DFT results

hexagonal Ag₃CuIn₃ (10-11) in P6₃/mmc, #194, 7.6-Å-thick slab
functional: r2SCAN meta-GGA
density of states within about 0.2 eV of the Fermi energy: 0.426 states/eV per atom

rhombohedral MgGa₂HfO₆ in R3, #146
functional: MACE-MPA-0 (machine-learned potential)
volume: 11 Å³/atom

chalcopyrite MgSiP2 in I-42d, Cl substituting for P, 1 in 32
functional: HSE06 hybrid DFT
theoretical largest energy gap near the Fermi level: 1.127 eV
observed: undoped MgSiP2 (chalcopyrite, I-42d): band gap 2.03 eV (298 K, pseudodirect, E perpendicular to c, photoconductivity)

AuGaTe2 in P1
functional: BLYP
theoretical electronic gap between occupied and empty levels: 0.151 eV

hexagonal FeB₂ (10-10) in P6₃/mmc, #194, 7.2-Å-thick slab
functional: DFT (PBEsol)
work function φ: 4.7 eV

TiWN in I41md, (110) surface, 8.9 Å film
functional: PET-MAD-S 1.6 (machine-learned potential)
γ_surf: 3.3 J/m^2

trigonal K₃ScTa₂O₉ in P-3m1, #164
functional: r2SCAN meta-GGA
ΔEf: -2.7 eV/atom

cubic LiMoOsAl (110) in F-43m, #216, 8.5-Å-thick slab
functional: vdW-DF-cx
remark: doubtful: it includes the strain energy of another functional's geometry
γ_surf: 2.7 J/m^2